Calculated properties

Crystal; Symmetry; Method; Remark; Alloy formation enthalpy from the I4/mmm parent compounds V3Ni2 and V3Pt2 [meV/atom]
Ni1 Pt3 V6; Amm2; DFT (PBEsol); doubtful: a label or description may not fit the structure that was computed; 0.826